Calculated properties

formula; space group; method; computed min. direct gap [eV]
RbICl2; P63/mmc; HSE; 3.435